{"formula": "NaSbSe2", "sg": "R-3m", "xc": "r²SCAN+rVV10", "heat of formation [eV per atom]": -0.73}
{"formula": "LaCuZnP2", "sg": "P3m1", "xc": "r²SCAN", "remark": "without LO-TO splitting", "maximum zone-center phonon frequency (no LO-TO splitting) [cm-1]": 331}
{"formula": "Ba2BiCl", "sg": "R-3m", "xc": "r²SCAN, of the electrons alone, at long wavelengths", "optical birefringence": 0.243, "refractive index": 2.618}
{"formula": "CeCoGe2", "sg": "Cmcm", "xc": "r²SCAN", "highest magnetic moment on any atom [μB]": 0.84, "volume magnetization μ0M [T]": 0.00, "spin polarization ratio at the Fermi energy (absolute value) [%]": 0.0, "energy change from FM to the most stable non-FM ordering [meV per magnetic atom]": -16}
{"formula": "NaSbF6", "sg": "Fm-3m", "xc": "r²SCAN", "net magnetization [μ_B/atom]": 0.00}
{"formula": "NaTaN2", "sg": "R-3m", "xc": "DD-r²SCANH with spin-orbit coupling", "difference between the lowest direct and fundamental band gaps (E_dir − Eg) in DD-r2SCANH [eV]": 0.61}
{"formula": "SrNiH3", "sg": "Pm-3m", "xc": "r²SCAN", "heat of formation [eV per atom]": -0.46}
{"formula": "trigonal K2GeF6", "xc": "r²SCAN+rVV10", "density [g/cm^3]": 3.61, "E_hull (compound itself excluded from the hull) [meV atom⁻¹]": -72, "cohesive energy [eV per atom]": 4.30, "observed": "density 3.32 g/cm³"}